Calculated properties

intermetallic PtIn₄ (#123) was studied in r²SCAN, where its imaginary part of the interband dielectric function at 3 eV equals 8.8 and its imaginary part of the interband dielectric function at 5 eV equals 4.6.
Within r²SCAN, the vanadium rhodium silicide V₁₂RhSi₃ (#47) is found to have an average net Bader charge per V atom of 0.53 e, an average net Bader charge per Rh atom of -1.98 e and an average net Bader charge per Si atom of -1.48 e.
the yttrium nickel selenide Y₅Ni₂Se₂ (#64) was studied in r²SCAN, where its Drude plasma energy ħΩ_p equals 1.87 eV, its square root of the mean-square Fermi velocity equals 2.13 ×10⁵ m/s, its bulk resistivity × electron mean free path equals 32.5 ×10⁻¹⁶ Ω m², its minimum unscreened plasma frequency equals 1.25 eV, its Drude plasma energy (maximum over directions) equals 2.25 eV and its resistivity–mean free path product along the best axis equals 23.9 ×10⁻¹⁶ Ω m².
intermetallic LaIrAl₅ (#123) was studied in r²SCAN, where its bulk modulus K equals 96 GPa.
Within HSE, C₁₂H₁₃NO₂ (#4) is found to have a calculated bandgap energy of 5.31 eV.
Within r²SCAN, intermetallic MgZn₅ (#191) is found to have a 3d orbital population per Zn atom (occupied states) of 10 and a Zn 3d-band center vs. EF (occupied states) of -8.14 eV.
intermetallic Ca₂Pt₄AgSn₃ (#115) was studied in r²SCAN, where its hyperbolic spectral bandwidth Δ(ħω) equals 0.00 eV and its interband ε2 averaged over 800–2500 nm equals 33.
intermetallic Nb₈V₂W (#12) was studied in r²SCAN, where its g(EF) equals 1.06 per eV per atom.